Calculated properties

[rev-vdW-DF2] Ni(Me-amd) adsorbed on Ni-terminated δ-Ni2Si(100) (axes b < a < c), Me-amd: N,N'-dimethylacetamidinate: shortest bond from adsorbate Ni to surface Si = 2.23 Å, shortest bond from adsorbate Ni to surface Ni = 2.41 Å, shortest bond from adsorbate N to surface Ni = 1.93 Å, Ni-N bond length within the adsorbate = 1.96 Å, longest C-N bond length within the adsorbate = 1.48 Å, C-C bond length within the adsorbate = 1.51 Å
[rev-vdW-DF2] Ni(EtCp) adsorbed on Ni/Si-terminated NiSi(111): shortest bond from adsorbate Ni to surface Si = 2.29 Å, shortest bond from adsorbate Ni to surface Ni = 2.61 Å, longest C-C bond length within the adsorbate = 1.53 Å, longest Ni-C bond length within the adsorbate = 2.21 Å